When neutral V_Pt in ZrPtSe2Te2 in P-3m1 (24-atom supercell, referenced to the pure elements) is calculated with PET-OMat-S (machine-learned potential) (remark: doubtful: it includes the strain energy of another functional's geometry), the formation energy is 2.5 eV.
When Mn_Ir (site 1 of 3) in lanthanum titanium iridium germanide (La2TiIr4Ge3) in C222 (on 1 of 12 sublattice sites) is calculated with DFT-r2SCAN, the lattice constant a is 5.905 Å, the lattice constant b is 5.906 Å, the lattice constant c is 10.81 Å, the mean distance from the doped site to its 4 nearest neighbours is 2.536 Å and the change in volume per atom is 0.265 %.
We ran rVV10 on Cl_Te (site 1 of 4) in ZrSeTe in Cm (on 1 of 12 sublattice sites) and found that its substitution energy is -1.6 eV.
We ran DFT-PBEsol on thallium indium fluoride (TlInF3) in C2/m and found that its lowest optical phonon at the zone centre (negative if imaginary) is 38.47 cm⁻¹.